First-principles data

At the rev-vdW-DF2 level, the band of the rock of CH3 bonded to N (the 2nd highest in wavenumber of 4 such; one mode per cell) at the reacting site after the step O-H* + SiMe2(NMe2)2 → O-SiMe(NMe2)2* + CH4 on a-SiO2 terminated by OH at an areal density of 4.1 nm⁻² (1.5 nm² cell) (remark: not checked against measurements; one small patch, and a learned potential made the glass; the product may have lower forms) shows an infrared intensity per cell for polarization perpendicular to the surface of 26 km/mol.